Calculated properties

| Compound | System | Functional | Remark | Result |
|---|---|---|---|---|
| the aqueous cleavage of the Si-Br bond of Si(SiH3)3-Br (a cluster model of silicon after a halogen's etch) by HO2⁻ (keeping its O-O bond) | 3 further explicit waters, etchant at 1 mol/L, associative path | ωB97M-V/C-PCM//B3LYP-D4 | this method missed its lab check; rough, as its top isn't a saddle | activation free energy at 25 °C (largest rise from the reactants or any earlier minimum) 23.8 kJ/mol; log10 of the Eyring rate constant per bond (s⁻¹) at 25 °C and 1 M etchant 8.6 |
| Ge–O rupture in Ge(GeH₃)₃–OGeH₃ by HCl in aqueous medium (cluster model, native GeOx) | 3 further explicit waters, etchant at 1 mol/L, its parts already together, an alternative to the lowest path found, direct path with no adduct | PBE0-D3(BJ)/SMD//B3LYP-D4 | this method missed its lab check | activation free energy at 25 °C (largest rise from the reactants or any earlier minimum) 30.1 kJ/mol |
| the aqueous cleavage of the Sn-N bond of Sn(OH)3-NHSn(OH)3 (a cluster model of the oxidised surface of a nitride of Sn) by water | 3 further explicit waters, in pure water, hydrolysis | ωB97M-V/SMD//B3LYP-D4 | this method missed its lab check; the metal has fewer neighbors than in many solids, so may react far more easily than its film; the metal may hold too few waters; ωB97M-V's barriers on metals are below measured ones; forms with a further bridge, which can be much lower, were left out | activation free energy at 25 °C (largest rise from the reactants or any earlier minimum) 69.3 kJ/mol; decadic logarithm of the Eyring–Polanyi rate per bond in s⁻¹ at 25 °C in neat water 0.7 |
| aqueous cleavage of the Si-C bond of SiF₃-CH₂OH (a cluster model of a low-k film, as made or after a plasma) by OH⁻ | 3 further explicit waters, etchant at 1 mol/L, associative path | ωB97M-V/C-PCM//B3LYP-D4 | this method missed its lab check | activation free energy at 25 °C (largest rise from the reactants or any earlier minimum) 137.1 kJ/mol; log10 of the Eyring rate constant per bond (s⁻¹) at 25 °C and 1 M etchant -11.2 |
| the aqueous cleavage of the Ti-O bond of Ti(OSiH3)2(OH)-OSiH3 (a cluster model of a silicate of Ti) by HF | 3 further explicit waters, etchant at 1 mol/L, a path on which the metal first binds the new group | LC-ωPBE-D3(BJ)/SMD//B3LYP-D4 | this method missed its lab check; the metal has fewer neighbors than in many solids, so may react far more easily than its film; the metal may hold too few waters; ωB97M-V's barriers on metals are below measured ones; forms with a further bridge, which can be much lower, were left out | activation free energy at 25 °C (largest rise from the reactants or any earlier minimum) 49.6 kJ/mol; log10 of the Eyring rate constant per bond (s⁻¹) at 25 °C and 1 M etchant 4.1 |
| aqueous cleavage of the Ge-O bond of Ge(GeH3)2(OH)-OGeH3 (a cluster model of germanium's native oxide) by water | 3 further explicit waters, in pure water, direct path with no adduct | LC-ωPBE-D3(BJ)/SMD//B3LYP-D4 | this method missed its lab check | activation free energy at 25 °C (largest rise from the reactants or any earlier minimum) 93.8 kJ/mol; decadic logarithm of the Eyring–Polanyi rate per bond in s⁻¹ at 25 °C in neat water -3.6 |
| aqueous oxidation of the Ge-H bond of Ge(GeH3)3-H (a cluster model of germanium) by H2O2 with F⁻ | 3 further explicit waters, etchant at 1 mol/L, its parts already together, one-step oxidation | ωB97M-V/SMD//B3LYP-D4 | this method missed its lab check; B3LYP-D4 and ωB97M-V disagree, so the saddle may be misplaced; probably too high, as this functional overestimates saddles with a long O-O bond; ωB97M-V's barriers for Ge and SiGe are far above those from measured etch rates | activation free energy at 25 °C (largest rise from the reactants or any earlier minimum) 156.4 kJ/mol; decadic logarithm of the Eyring–Polanyi rate per bond in s⁻¹ at 25 °C with the pre-formed etchant complex at 1 mol dm⁻³ -14.6 |
| OH⁻-induced splitting of the Si–N bond of the water-solvated silicon nitride cluster Si(NH₂)₃-NH₂ | 6 further explicit waters, etchant at 1 mol/L, associative path | r2SCAN-D4/SMD//B3LYP-D4 | this method missed its lab check; ωB97M-V's Si-N barriers are far below those from measured etch rates | activation free energy at 25 °C (largest rise from the reactants or any earlier minimum) 49.8 kJ/mol; log10 of the Eyring rate constant per bond (s⁻¹) at 25 °C and 1 M etchant 4.1 |